solid GaF3 (space group R-3c), etch reaction GaF3(s) + Hhfac(g) → GaF2(hfac)(g) + HF(g) / ωB97M-V//r2SCAN+rVV10 (remark: only r2SCAN+rVV10 has a lab check's verdict) / overall reaction energy, normalized per atom removed: 1.92 eV
α-AlF3(01-12) at its fivefold site, reaction Al* + 3 F* + H2(g) → Al vacancy + AlHF2(g) + HF(g) at a top Al atom (originally bonded to 5 F), 1.92 nm² cell / HSE06-D3(BJ)//r2SCAN+rVV10 (remark: r2SCAN+rVV10 missed its lab check on which materials etch) / overall reaction energy, normalized per atom removed: 6.67 eV
amorphous HfO2 with 6.7 F/nm², reaction Hf* + 4 F* + Hacac(g) → Hf vacancy + HfF3(acac)(g) + HF(g) at a top Hf atom (originally bonded to 5 F and 1 O), 1.19 nm² cell / RPBE//r2SCAN+rVV10 (remark: r2SCAN+rVV10 missed its lab check on which materials etch; one patch of a glass that a learned potential made; the surface is metastable, as it has a lower form) / overall reaction energy, normalized per atom removed: 1.57 eV
fluorinated m-ZrO2(-111), F areal density 18.0 × 10¹⁴ cm⁻², reaction Zr* + 4 F* + 2 SiCl4(g) → Zr vacancy + ZrF2Cl2(g) + 2 SiFCl3(g) at a top Zr atom (originally bonded to already come out onto the surface, 6.4 Å from its site, and has 6 F), in a rebuilt form of the surface, 1.33 nm² cell / r2SCAN+rVV10 (remark: this method missed its lab check on which materials etch; the surface has many rebuilt forms, and lower ones may exist; the surface is metastable, as it has a lower form) / overall reaction energy, normalized per atom removed: 1.84 eV
adsorbate-free α-Al2O3(0001), reaction Al* + 3 HCl(g) + CO(g) → Al vacancy holding 3 H + AlCl3(CO)(g) at a top Al atom (originally bonded to 3 O), 1.37 nm² cell / rev-vdW-DF2//r2SCAN+rVV10 (remark: not checked against measurements) / overall reaction energy, normalized per atom removed: -1.75 eV
bulk ZnF2 (space group P42/mnm), etch reaction ZnF2(s) + CH4(g) → ZnF(CH3)(g) + HF(g) / HSE06-D3(BJ)//r2SCAN+rVV10 (remark: only r2SCAN+rVV10 has a lab check's verdict) / overall reaction energy, normalized per atom removed: 3.13 eV
HfF4(100), reaction Hf* + 4 F* + 4 CH3OH(g) → Hf vacancy + Hf(OCH3)4(g) + 4 HF(g) at a top Hf atom (originally bonded to 6 F), 1.52 nm² cell / RPBE//r2SCAN+rVV10 (remark: r2SCAN+rVV10 missed its lab check on which materials etch) / overall reaction energy, normalized per atom removed: 2.91 eV
(100) crystal face of the δ form of ZnCl2, reaction Zn* + 2 Cl* + 2 CH3OH(g) → Zn vacancy + Zn(OCH3)2(g) + 2 HCl(g) at a top Zn atom (originally bonded to 4 Cl), 1.82 nm² cell / r2SCAN+rVV10 (remark: this method missed its lab check on which materials etch) / overall reaction energy, normalized per atom removed: 4.67 eV
fluorinated bixbyite In2O3(111), with 3.4 F per nm², reaction In* + 3 F* + 2 pyridine(g) → In vacancy + InF3(py)2(g) (py = pyridine) at a top In atom (originally bonded to 3 O and 3 F), 1.78 nm² cell / r2SCAN+rVV10 (remark: not checked against measurements) / overall reaction energy, normalized per atom removed: 3.77 eV
5-fold site on the ScF3(100) surface, reaction Sc* + 3 F* + 3 HCOOH(g) → Sc vacancy + Sc(HCOO)3(g) + 3 HF(g) at a top Sc atom (originally bonded to 5 F), 1.62 nm² cell / ωB97M-V//r2SCAN+rVV10 (remark: r2SCAN+rVV10 missed its lab check on which materials etch; the vacancy's form may be peculiar to r2SCAN+rVV10) / overall reaction energy, normalized per atom removed: 5.03 eV
bulk NiCl2 (space group R-3m), etch reaction NiCl2(s) + 2 CNCH3(g) → NiCl2(CNCH3)2(g) / ωB97M-V//r2SCAN+rVV10 (remark: only r2SCAN+rVV10 has a lab check's verdict; another spin state is close in energy) / overall reaction energy, normalized per atom removed: 0.49 eV
SnF4(001), reaction Sn* + 4 F* + 2 Al(CH3)3(g) → Sn vacancy + SnF2(CH3)2(g) + 2 AlF(CH3)2(g) at a top Sn atom (originally bonded to 6 F), 1.65 nm² cell / HSE06-D3(BJ)//r2SCAN+rVV10 (remark: r2SCAN+rVV10 missed its lab check on which materials etch) / overall reaction energy, normalized per atom removed: 0.74 eV